* Pt3TiTa4 (space group Cmmm, no. 65): LAK (remark: doubtful: it includes the strain energy of another functional's geometry) excess enthalpy over a mechanical mixture of Cmmm Ta5Pt3 and Cmmm Ti5Pt3 4.256 meV per atom